DFT results

Within transition-state theory on optB88-vdW//r²SCAN+rVV10, the reaction N-H* + hexyne → N-(hexyne·H)* (hexyne = 3-hexyne) on beta-Si$_{3}$N$_{4}$ (0001) with 6.0 OH and 6.0 NH groups per nm² (1.50 nm² cell, gas at 10 Pa) (remark: r2SCAN+rVV10 missed its lab check on sticking probabilities; a higher saddle may lie on the way; an unconfirmed saddle; the slab has a lower form; with estimated vibrations) is found to have a log10 of the net turnover frequency in s⁻¹ at 150 °C, neglecting competing reactions of -36.1, a log10 of the net turnover frequency in s⁻¹ at 250 °C, neglecting competing reactions of -29.3, a log10 of the net turnover frequency in s⁻¹ at 350 °C, neglecting competing reactions of -24.6 and a log10 of the net turnover frequency in s⁻¹ at 450 °C, neglecting competing reactions of -21.2.
Within HSE06 (partly with r²SCAN force constants) + T-matrix and Boltzmann transport, vanadium in an interstitial position in Si (charge +2, 3 unpaired electrons, no free-carrier scattering, 1e20 defects/cm³) (remark: the same calculation in r2SCAN missed its lab check on dopants that give free carriers; leaves out scattering by the defect's spin or reorientation) is found to have a lattice thermal conductivity suppression (1 − κ$_{L}$/κ$_{L}$,0) at 300 K of 42 % and a thermal resistivity increment ΔW (300 K) of 4.1 m K/kW.
Within LDA, wurtzite Zn0.67Mg0.33O with Na on 4.17% of the cation sites and compensating vacancies on 2.08% of the O sites (stress-free, one quasi-random Zn30Mg16Na2O47 cell) (remark: not checked against measurements) is found to have a square of the thickness-mode electromechanical coupling factor k$_{t}$ of 14.9 %.
the elementary step CF$_{3}$CHO* + * → CF$_{3}$CO* + H* on Rh(111) was studied in harmonic transition-state theory on optB88-vdW//rev-vdW-DF2 (remark: the same calculation in rev-vdW-DF2 missed its lab check on barriers), where its lg(k$_{fwd}$/s⁻¹) at 200 °C equals 10.4, its lg(k$_{fwd}$/s⁻¹) at 300 °C equals 10.8, its lg(k$_{fwd}$/s⁻¹) at 400 °C equals 11.1, its log10 of the reverse rate constant in s⁻¹ at 300 °C, per site at unit coverages equals 6.3 and its base-10 logarithm of the reactive sticking coefficient at 300 °C equals 0.0.
aqueous Ge-Si scission with OH⁻ as the etching species (Ge(GeH$_{3}$)$_{2}$(OH)-SiH$_{3}$ cluster for SiGe) (3 further explicit waters, etchant at 1 mol/L, associative path) was studied in ωB97M-V/C-PCM//B3LYP-D4 (remark: this method missed its lab check), where its Gibbs free energy of the product complex relative to the separated reactants at 25 °C equals 2.7 kJ/mol.
Within r²SCAN+rVV10, pyridine adsorbed on Ge(100)-(2×1), with one OH and one H on each dimer, and every OH on the same side of the row (coverage 0.78 per nm², intact) is found to have a shortest O-H···N hydrogen bond length, from surface H to acceptor N of 1.73 angstrom.
wurtzite-type Ga$_{0.75}$Sc$_{0.25}$N with lanthanum substituted on 2.08% of the cation sites (stress-free, one quasi-random Ga35Sc12LaN48 cell, single domain) was studied in r²SCAN+rVV10 (remark: not checked against measurements), where its elastic stiffness C$_{11}$ equals 289 GPa, its elastic stiffness C$_{12}$ equals 140 GPa, its elastic stiffness C$_{13}$ equals 119 GPa, its elastic stiffness C$_{33}$ equals 261 GPa and its elastic stiffness C$_{44}$ equals 76 GPa.
An O atom (bonded to 1 In and 3 Zn; 2.91 Å from the defect) at interstitial H (charge -1; as H on metal; nearest metals Zn at 1.6 Å, Ga at 1.9 Å, Zn at 2.7 Å, Zn at 3.0 Å and Zn at 3.6 Å) in InGaZnO$_{4}$ in the amorphous phase was studied in LAK on r²SCAN geometries (remark: such values missed their lab check; a learned potential made the glass; usually not the lowest form at this charge), where its ¹⁷O C_Q equals 3.01 MHz.
Within DD-r²SCAN, a Ta$_{\mathrm{Hf}}$ center in ferroelectric orthorhombic HfO$_{2}$ (net spin 2 μB at charge -1 and 1 μB at charge -2) (remark: one charge is never the lowest (negative U)) is found to have a total mass-weighted distortion ΔQ (-1/-2) of 8.91 amu^½ Å and a peak atomic displacement for the -1/-2 charge-state pair of 0.57 angstrom.
Within PBEsol on r²SCAN+rVV10 geometries, a free-standing (0001) film of 8 cation layers cut from α (corundum, R-3c) Al2O3 (indexed on a 4.8 × 4.8 × 13.0 Å cell, with 3 H2O taken up on each face per 20 Å² cell) (remark: not checked against measurements) is found to have a total energy minus the energies of α-phase bulk (corundum, R$\bar{3}$c) and isolated H$_{2}$O at 0 K of -110.8 meV per cation.
the [Cu(SO$_{4}$)(H$_{2}$O)$_{2}$]⁻ anion in water (T-shaped, singlet, ligand bound by 1 sulfuryl O; ligand, in any protonation state: sulfate) was studied in B3LYP-D4/C-PCM with 12 explicit outer waters, where its mean bond length from Cu to the ligand's sulfuryl O equals 1.944 Å, its ⟨r(Cu–OH2)⟩ equals 2.143 angstrom, its hydrogen-bond number N$_{HB}$ (donor: solute, acceptor: outer waters) equals 3 and its H-bond count with outer waters (solute as acceptor) equals 8.
Within r²SCAN with semicore states, an O atom (bonded to 3 In and 1 Ga at 1.87 to 2.26 Å) in amorphous In-Ga oxide (In:Ga = 3:1) (defect-free, quenched sample 4) (remark: such values missed their lab check; a learned potential made the glass) is found to have a ¹⁷O C_Q of -2.01 MHz.
The reaction HfCp(NMe2)3 → Hf(C5H5)(NMe2)2* + NMe2* (HfCp(NMe2)3 = (cyclopentadienyl)tris(dimethylamido)hafnium) at a full inhibitor layer of pivalic acid (bound by tBuCOOH → C5H9O2* + ½ H2; 3.8 per nm²), less one molecule per cell, on bare ruthenium(0001) (1.57 nm² cell) was studied in rev-vdW-DF2//r²SCAN+rVV10 (remark: not checked against measurements; the inhibitors move aside, over an unknown barrier), where its transition-state energy relative to the separated reactants equals 1.46 eV, its activation energy E$_{a}$ referenced to the adsorbed state equals 2.08 eV, its change in transition-state energy due to the inhibitor (inhibited − uninhibited, most favorable site on each) equals 3.23 eV and its E(adsorbed products) − E(separated reactants) equals 0.57 eV.
Within r²SCAN, yttrium-doped ZrO$_{2}$ in the polar Pca2_1 phase, Y on 6.25% of cation sites with compensating V_O on 1.56% of O sites ((001) film at -1% biaxial strain, one quasi-random Zr30Y2O63 cell, single domain, axis 1 the long one and 3 along the polarization as counted from fluorite) (remark: not checked against measurements) is found to have an e33 of -0.99 C/m2, an e31 of -0.97 C/m2, an e32 of -1.73 C/m2, an e15 of -0.11 C/m2 and an e24 of 0.78 C/m2.
gaseous SnH2(OH2) (name: aquadihydridotin) was studied in ωB97M-V//ωB97X-D3(BJ) (remark: not checked against measurements), where its vertical ionization energy equals 8.24 eV, its adiabatic ionization energy (AIE) with the cation as a loose complex of fragments equals 7.10 eV, its EA_v equals 0.05 eV, its adiabatic electron affinity (AEA) with the anion as a loose complex of fragments equals 1.07 eV and its VDE of the anion (dissociated into weakly bound fragments) equals 1.55 eV.
the gas-phase ion-pair formation e⁻ + 4-NCC6H4NH2 → C7H4N⁺ (SMILES N#Cc1cc[c]cc1) + NH2⁻ + e⁻ (parent molecule: 4-aminobenzonitrile) was studied in ωB97M-V//ωB97X-D3(BJ) (remark: not checked against measurements), where its E$_{th}$ (thermochemical, 0 K) equals 12.64 eV.